Computed values

When an O atom (bonded to 2 Ga and 2 Zn; 3.62 Å from the defect) at interstitial H (charge +1; as a hydroxyl; nearest metals Ga at 2.4 Å, Ga at 2.6 Å, Zn at 2.7 Å, Zn at 2.9 Å and In at 3.2 Å) in amorphous InGaZnO4 of low density (4.75 g/cm³) is calculated with LAK on r2SCAN geometries (remark: such values missed their lab check; a learned potential made the glass; the sign means little, as η is near 1), the quadrupole coupling C_Q of ¹⁷O is -2.30 MHz.